crystal  system  functional  remark  result
amorphous In-Ga-Zn-O (In:Ga:Zn = 2:3:1)  O atom (bonded to 1 In and 2 Ga; 3.36 Å from the defect) at interstitial H (charge -1; as a hydroxyl; nearest metals In at 2.6 Å, Ga at 2.6 Å, In at 2.7 Å, Ga at 2.8 Å and In at 2.8 Å)  r²SCAN  such values missed their lab check; a learned potential made the glass; metals trap two of the electrons, and in HSE06 such forms are almost never as stable as charge +1; includes a lasting rearrangement of the glass  quadrupole coupling C_Q of ¹⁷O 5.21 MHz; field-gradient asymmetry η 0.41
amorphous In-Ga-Zn-O (In:Ga:Zn = 2:1:3)  O atom (bonded to 2 In and 2 Zn; 3.16 Å from the defect) at interstitial H (charge -1; as a hydroxyl; nearest metals In at 2.3 Å, In at 2.5 Å, Zn at 2.5 Å, Zn at 2.6 Å and Zn at 2.7 Å)  LAK on r²SCAN geometries  such values missed their lab check; a learned potential made the glass; metals trap two of the electrons, and in HSE06 such forms are almost never as stable as charge +1  quadrupole coupling C_Q of ¹⁷O -2.40 MHz
amorphous In-Ga-Zn-O (In:Ga:Zn = 5:1:3)  O atom (bonded to 2 In and 2 Zn; 2.87 Å from the defect) at an O vacancy (charge +2; the missing O was bonded to 3 In and 1 Zn; nearest metals Zn at 2.2 Å, In at 2.4 Å, In at 2.5 Å, In at 2.6 Å and In at 3.0 Å)  HSE06 on r²SCAN geometries  such values missed their lab check; a learned potential made the glass; the sign means little, as η is near 1  quadrupole coupling C_Q of ¹⁷O 2.31 MHz
amorphous Ga-Zn oxide (Ga:Zn = 5:1)  O atom (bonded to 3 Ga; 3.33 Å from the defect) at interstitial H (charge -1; as a hydroxyl; nearest metals Ga at 2.5 Å, Zn at 2.6 Å, Ga at 2.7 Å, Zn at 2.8 Å and Ga at 3.0 Å)  LAK on r²SCAN geometries  such values missed their lab check; a learned potential made the glass; metals trap two of the electrons  quadrupole coupling C_Q of ¹⁷O 4.36 MHz
amorphous Ga-Zn mixed oxide with a molar Ga-to-Zn ratio of 2:1  O atom (bonded to 3 Ga; 3.11 Å from the defect) at an O vacancy (charge +2; the missing O was bonded to 2 Ga and 1 Zn; nearest metals Zn at 2.4 Å, Ga at 2.5 Å, Ga at 2.8 Å, Ga at 2.9 Å and Zn at 3.3 Å)  r²SCAN  such values missed their lab check; a learned potential made the glass; the sign means little, as η is near 1  quadrupole coupling C_Q of ¹⁷O 4.15 MHz; field-gradient asymmetry η 0.94
amorphous In-Ga mixed oxide with a molar In-to-Ga ratio of 1:5  O atom (bonded to 3 Ga; 3.93 Å from the defect) at interstitial H (charge -1; as H on metal; nearest metals Ga at 1.6 Å, Ga at 1.9 Å, Ga at 2.6 Å, Ga at 2.9 Å and Ga at 3.0 Å)  r²SCAN  such values missed their lab check; a learned potential made the glass; usually not the lowest form at this charge  quadrupole coupling C_Q of ¹⁷O 5.67 MHz; field-gradient asymmetry η 0.23
InGaZnO₄ (amorphous)  O atom (bonded to 1 In and 2 Ga; 3.61 Å from the defect) at an O vacancy (charge +2; the missing O was bonded to 1 In and 2 Zn; nearest metals Zn at 2.0 Å, In at 2.2 Å, Zn at 2.4 Å, Ga at 2.7 Å and Ga at 2.7 Å)  r²SCAN  such values missed their lab check; a learned potential made the glass  quadrupole coupling C_Q of ¹⁷O 4.50 MHz; field-gradient asymmetry η 0.60
Ga₂O₃ (amorphous)  O atom (bonded to 3 Ga; 3.61 Å from the defect) (the lower in coupling of 2 such) at interstitial H (charge -1; as a hydroxyl; nearest metals Ga at 2.3 Å, Ga at 2.5 Å, Ga at 2.7 Å, Ga at 2.8 Å and Ga at 3.0 Å)  HSE06 on r²SCAN geometries  such values missed their lab check; a learned potential made the glass; metals trap two of the electrons; includes a lasting rearrangement of the glass  quadrupole coupling C_Q of ¹⁷O 4.93 MHz
amorphous In-Zn oxide (In:Zn = 1:2)  O atom (bonded to 4 Zn; 3.07 Å from the defect) at interstitial H (charge +1; as a hydroxyl; nearest metals Zn at 2.4 Å, Zn at 2.5 Å, In at 2.7 Å, In at 2.7 Å and Zn at 3.0 Å)  r²SCAN  such values missed their lab check; a learned potential made the glass  quadrupole coupling C_Q of ¹⁷O -2.75 MHz; field-gradient asymmetry η 0.63
amorphous In-Ga-Zn-O (In:Ga:Zn = 3:2:1)  O atom (bonded to 2 In and 1 Ga; 2.90 Å from the defect) at an O vacancy (charge 0; the missing O was bonded to 1 In, 1 Ga and 2 Zn; nearest metals Ga at 1.7 Å, Zn at 2.0 Å, In at 2.4 Å, Zn at 2.5 Å and Ga at 3.2 Å)  LAK on r²SCAN geometries  such values missed their lab check; a learned potential made the glass  quadrupole coupling C_Q of ¹⁷O 4.71 MHz
amorphous In-Ga mixed oxide with a molar In-to-Ga ratio of 1:2  O atom (bonded to 1 In and 3 Ga; 3.86 Å from the defect) at interstitial H (charge +1; as a hydroxyl; nearest metals Ga at 2.2 Å, Ga at 2.4 Å, Ga at 2.7 Å, Ga at 2.7 Å and Ga at 2.8 Å)  HSE06 on r²SCAN geometries  such values missed their lab check; a learned potential made the glass; includes a lasting rearrangement of the glass  quadrupole coupling C_Q of ¹⁷O -2.50 MHz
amorphous In-Ga mixed oxide with a molar In-to-Ga ratio of 3:1  O atom (bonded to 4 In; 2.64 Å from the defect) at an O vacancy holding one H (charge +1; as H on metal; the missing O was bonded to 3 In and 1 Ga; nearest metals In at 2.1 Å, Ga at 2.2 Å, In at 2.2 Å, In at 2.5 Å and In at 3.4 Å)  r²SCAN  such values missed their lab check; a learned potential made the glass  quadrupole coupling C_Q of ¹⁷O 2.24 MHz; field-gradient asymmetry η 0.73
amorphous In-Ga-Zn oxide (In:Ga:Zn = 5:1:6)  O atom (bonded to 1 In and 3 Zn; 3.26 Å from the defect) at an O vacancy with one H 3.2 Å away (charge -1; as H on metal; the missing O was bonded to 1 In, 1 Ga and 1 Zn; the metals nearest to the vacant site are In at 1.7 Å, In at 2.0 Å, In at 2.3 Å, Zn at 2.3 Å and Zn at 3.7 Å)  HSE06 on r²SCAN geometries  such values missed their lab check; a learned potential made the glass; the structure isn't a minimum in HSE06; metals trap two of the electrons, and in HSE06 such forms are almost never as stable as charge +1  quadrupole coupling C_Q of ¹⁷O 2.32 MHz
amorphous In-Ga-Zn oxide (In:Ga:Zn = 2:1:2)  O atom (bonded to 2 In and 1 Zn; 2.82 Å from the defect) at interstitial H (charge -1; as a hydroxyl; nearest metals In at 2.6 Å, Zn at 2.6 Å, Zn at 2.6 Å, In at 2.7 Å and In at 2.8 Å)  HSE06 on r²SCAN geometries  such values missed their lab check; a learned potential made the glass; it may ionize in a larger cell; metals trap two of the electrons, and in HSE06 such forms are almost never as stable as charge +1  quadrupole coupling C_Q of ¹⁷O 5.53 MHz
amorphous In-Ga-Zn-O (In:Ga:Zn = 1:4:1)  O atom (bonded to 3 Ga; 2.86 Å from the defect) at an O vacancy holding one H (charge +1; as H on metal; the missing O was bonded to 2 Ga and 1 Zn; nearest metals Zn at 1.6 Å, Ga at 1.7 Å, Ga at 3.1 Å, Ga at 3.1 Å and Ga at 3.3 Å)  HSE06 on r²SCAN geometries  such values missed their lab check; a learned potential made the glass  quadrupole coupling C_Q of ¹⁷O 4.83 MHz
amorphous Ga-Zn mixed oxide with a molar Ga-to-Zn ratio of 1:2  O atom (bonded to 1 Ga and 2 Zn; 3.07 Å from the defect) at interstitial H (charge -1; as H on metal; nearest metals Ga at 1.6 Å, Zn at 2.9 Å, Zn at 3.1 Å, Ga at 3.2 Å and Zn at 3.4 Å)  HSE06 on r²SCAN geometries  such values missed their lab check; a learned potential made the glass; usually not the lowest form at this charge  quadrupole coupling C_Q of ¹⁷O 4.46 MHz
In₂O₃ (amorphous)  O atom (bonded to 4 In; 3.20 Å from the defect) at an O vacancy (charge +2; the missing O was bonded to 4 In; nearest metals In at 2.4 Å, In at 2.4 Å, In at 2.4 Å, In at 2.5 Å and In at 3.1 Å)  r²SCAN  such values missed their lab check; a learned potential made the glass  quadrupole coupling C_Q of ¹⁷O 3.40 MHz; field-gradient asymmetry η 0.14
amorphous In-Ga-Zn-O (In:Ga:Zn = 1:2:1)  O atom (bonded to 2 In, 1 Ga and 1 Zn at 1.94 to 2.22 Å), defect-free, quenched sample 8  r²SCAN  such values missed their lab check; a learned potential made the glass  quadrupole coupling C_Q of ¹⁷O -2.07 MHz; field-gradient asymmetry η 0.70
amorphous In-Zn mixed oxide with a molar In-to-Zn ratio of 5:1  O atom (bonded to 3 In; 3.27 Å from the defect) at an O vacancy holding two H (charge +2; as one H on metal and a hydroxyl; the missing O was bonded to 3 In; nearest metals In at 1.9 Å, In at 2.2 Å, In at 2.7 Å, In at 3.1 Å and In at 3.3 Å)  HSE06 on r²SCAN geometries  such values missed their lab check; a learned potential made the glass  quadrupole coupling C_Q of ¹⁷O 6.02 MHz
amorphous In-Ga-Zn-O (In:Ga:Zn = 1:1:2)  O atom (bonded to 2 In and 2 Ga; 3.09 Å from the defect) at an O vacancy with one H 3.1 Å away (charge -1; as H on metal; the missing O was bonded to 2 Ga and 1 Zn; the metals nearest to the vacant site are In at 1.8 Å, Zn at 2.1 Å, Ga at 2.7 Å, In at 3.0 Å and Ga at 3.1 Å)  LAK on r²SCAN geometries  such values missed their lab check; a learned potential made the glass; it may ionize in a larger cell; metals trap two of the electrons, and in HSE06 such forms are almost never as stable as charge +1  quadrupole coupling C_Q of ¹⁷O 1.57 MHz
amorphous In-Ga-Zn-O (In:Ga:Zn = 10:1:1)  O atom (bonded to 4 In at 2.06 to 2.25 Å), defect-free, quenched sample 5  HSE06 on r²SCAN geometries  such values missed their lab check; a learned potential made the glass; the sign means little, as η is near 1  quadrupole coupling C_Q of ¹⁷O 1.62 MHz
amorphous In-Ga-Zn-O (In:Ga:Zn = 1:3:6)  O atom (bonded to 4 Zn; to 1 In and 4 Zn without the defect; 3.51 Å from the defect) at interstitial H (charge -1; as a hydroxyl; nearest metals Zn at 2.3 Å, Zn at 2.4 Å, Ga at 2.6 Å, Zn at 2.6 Å and In at 3.0 Å)  LAK on r²SCAN geometries  such values missed their lab check; a learned potential made the glass; metals trap two of the electrons, and in HSE06 such forms are almost never as stable as charge +1; includes a lasting rearrangement of the glass; the sign means little, as η is near 1  quadrupole coupling C_Q of ¹⁷O -1.22 MHz
amorphous Ga-Zn oxide (Ga:Zn = 1:5)  O atom (bonded to 4 Zn; 3.51 Å from the defect) at interstitial H (charge -1; as a hydroxyl; nearest metals Zn at 2.5 Å, Zn at 2.5 Å, Zn at 3.3 Å, Zn at 3.4 Å and Zn at 3.6 Å)  r²SCAN  such values missed their lab check; a learned potential made the glass; it may ionize in a larger cell; metals trap two of the electrons, and in HSE06 such forms are almost never as stable as charge +1  quadrupole coupling C_Q of ¹⁷O 1.85 MHz; field-gradient asymmetry η 0.66
amorphous In-Ga mixed oxide with a molar In-to-Ga ratio of 1:1  O atom (bonded to 1 In and 2 Ga; 3.28 Å from the defect) at interstitial H (charge -1; as a hydroxyl; nearest metals Ga at 2.3 Å, Ga at 2.6 Å, In at 2.6 Å, In at 2.9 Å and Ga at 3.1 Å)  LAK on r²SCAN geometries  such values missed their lab check; a learned potential made the glass; metals trap two of the electrons, and in HSE06 such forms are almost never as stable as charge +1; includes a lasting rearrangement of the glass  quadrupole coupling C_Q of ¹⁷O 6.05 MHz
amorphous Ga-Zn oxide (Ga:Zn = 1:1)  O atom (bonded to 1 Ga and 3 Zn; 3.12 Å from the defect) at interstitial H (charge +1; as a hydroxyl; nearest metals Zn at 2.4 Å, Zn at 2.4 Å, Zn at 2.4 Å, Zn at 2.7 Å and Ga at 2.7 Å)  LAK on r²SCAN geometries  such values missed their lab check; a learned potential made the glass  quadrupole coupling C_Q of ¹⁷O -3.15 MHz
amorphous In-Zn mixed oxide with a molar In-to-Zn ratio of 1:3  O atom (bonded to 1 In and 3 Zn; 3.87 Å from the defect) at interstitial H (charge -1; as H on metal; nearest metals Zn at 1.6 Å, Zn at 1.7 Å, Zn at 2.7 Å, In at 2.9 Å and Zn at 3.2 Å)  r²SCAN  such values missed their lab check; a learned potential made the glass; usually not the lowest form at this charge; includes a lasting rearrangement of the glass  quadrupole coupling C_Q of ¹⁷O 2.91 MHz; field-gradient asymmetry η 0.05
amorphous In-Zn mixed oxide with a molar In-to-Zn ratio of 1:5  O atom (bonded to 1 In and 3 Zn; 2.79 Å from the defect) at an O vacancy with one H 4.0 Å away (charge -1; as H on metal; the missing O was bonded to 4 Zn; the metals nearest to the vacant site are In at 1.9 Å, Zn at 2.0 Å, Zn at 2.0 Å, Zn at 2.0 Å and In at 3.2 Å)  HSE06 on r²SCAN geometries  such values missed their lab check; a learned potential made the glass; it may ionize in a larger cell; metals trap two of the electrons, and in HSE06 such forms are almost never as stable as charge +1  quadrupole coupling C_Q of ¹⁷O -2.30 MHz
amorphous In-Zn mixed oxide with a molar In-to-Zn ratio of 2:1  O atom (bonded to 2 In and 2 Zn; 2.81 Å from the defect) at an O vacancy holding two H (charge 0; as two H on metals; the missing O was bonded to 2 In and 2 Zn; nearest metals Zn at 2.1 Å, In at 2.3 Å, In at 2.5 Å, In at 3.0 Å and Zn at 3.3 Å)  r²SCAN  such values missed their lab check; a learned potential made the glass; includes a lasting rearrangement of the glass; the sign means little, as η is near 1  quadrupole coupling C_Q of ¹⁷O -2.83 MHz; field-gradient asymmetry η 0.94
amorphous In-Ga oxide (In:Ga = 2:1)  O atom (bonded to 2 In and 1 Ga; to 3 In and 1 Ga without the defect; 3.94 Å from the defect) at interstitial H (charge -1; as a hydroxyl; nearest metals Ga at 2.5 Å, In at 2.7 Å, In at 2.8 Å, In at 3.0 Å and In at 3.1 Å)  LAK on r²SCAN geometries  such values missed their lab check; a learned potential made the glass; it may ionize in a larger cell; metals trap two of the electrons, and in HSE06 such forms are almost never as stable as charge +1; includes a lasting rearrangement of the glass  quadrupole coupling C_Q of ¹⁷O 4.74 MHz